We ran RPBE on rescaled r2SCAN geometries on S trapped at a vacancy of Ti in TiSi2 [Cmcm] (remark: not checked against measurements) and found that its log₁₀(N_vac/N_host) for a trapped S fraction of 0.5 at T = 100 °C is -39.2, its log₁₀(N_vac/N_host) for a trapped S fraction of 0.5 at T = 400 °C is -21.9 and its log₁₀(N_vac/N_host) for a trapped S fraction of 0.5 at T = 800 °C is -13.8.
We ran RPBE on rescaled r2SCAN geometries on S trapped at a vacancy of Si in TaSi2 [P6222] (remark: not checked against measurements) and found that its log₁₀(N_vac/N_host) for a trapped S fraction of 0.5 at T = 100 °C is -78.5, its log₁₀(N_vac/N_host) for a trapped S fraction of 0.5 at T = 400 °C is -43.5 and its log₁₀(N_vac/N_host) for a trapped S fraction of 0.5 at T = 800 °C is -27.2.
When S at a vacancy trap on the Si sublattice of pentatitanium trisilicide [P6_3/mcm, no. 193] is calculated with RPBE on rescaled r2SCAN geometries (remark: not checked against measurements), the log₁₀(N_vac/N_host) for a trapped S fraction of 0.5 at T = 100 °C is -21.8, the log₁₀(N_vac/N_host) for a trapped S fraction of 0.5 at T = 400 °C is -12.7 and the log₁₀(N_vac/N_host) for a trapped S fraction of 0.5 at T = 800 °C is -8.4.
We ran r2SCAN+rVV10 on rescaled r2SCAN geometries on S at a vacancy trap on the Si sublattice of iridium monosilicide [Pnma, no. 62] (remark: not checked against measurements) and found that its log₁₀(N_vac/N_host) for a trapped S fraction of 0.5 at T = 100 °C is -64.5, its log₁₀(N_vac/N_host) for a trapped S fraction of 0.5 at T = 400 °C is -36.1 and its log₁₀(N_vac/N_host) for a trapped S fraction of 0.5 at T = 800 °C is -23.0.
When S at a vacancy trap on the C sublattice of titanium carbide [Fm-3m, no. 225] is calculated with r2SCAN+rVV10 on rescaled r2SCAN geometries (remark: not checked against measurements; the lowest interstitial has a host atom off its site, which may take a high barrier to reach; in the undisturbed crystal it would dissolve less, bind to vacancies much more strongly and perhaps move faster), the log₁₀(N_vac/N_host) for a trapped S fraction of 0.5 at T = 100 °C is -57.4, the log₁₀(N_vac/N_host) for a trapped S fraction of 0.5 at T = 400 °C is -31.3 and the log₁₀(N_vac/N_host) for a trapped S fraction of 0.5 at T = 800 °C is -19.1.
We ran RPBE on rescaled r2SCAN geometries on S trapped at a vacancy of C in TaC [Fm-3m] (remark: not checked against measurements; the small cell strains the interstitial, raising its energy) and found that its log₁₀(N_vac/N_host) for a trapped S fraction of 0.5 at T = 100 °C is -73.8, its log₁₀(N_vac/N_host) for a trapped S fraction of 0.5 at T = 400 °C is -40.5 and its log₁₀(N_vac/N_host) for a trapped S fraction of 0.5 at T = 800 °C is -25.1.
When S trapped at a vacancy of Ni in Ni2Al3 [P-3m1] is calculated with DFT-r2SCAN (remark: not checked against measurements; the lowest interstitial has a host atom off its site, which may take a high barrier to reach; in the undisturbed crystal it would dissolve less, bind to vacancies more strongly and perhaps move faster), the log₁₀(N_vac/N_host) for a trapped S fraction of 0.5 at T = 100 °C is -18.9, the log₁₀(N_vac/N_host) for a trapped S fraction of 0.5 at T = 400 °C is -10.4 and the log₁₀(N_vac/N_host) for a trapped S fraction of 0.5 at T = 800 °C is -6.4.
We ran PBEsol on rescaled r2SCAN geometries on S at a vacancy trap on the Ti sublattice of dititanium nitride [P4_2/mnm, no. 136] (remark: not checked against measurements; the lowest interstitial has a host atom off its site, which may take a high barrier to reach; in the undisturbed crystal it would dissolve less, bind to vacancies more strongly and perhaps move faster) and found that its log₁₀(N_vac/N_host) for a trapped S fraction of 0.5 at T = 100 °C is -19.6, its log₁₀(N_vac/N_host) for a trapped S fraction of 0.5 at T = 400 °C is -10.9 and its log₁₀(N_vac/N_host) for a trapped S fraction of 0.5 at T = 800 °C is -6.9.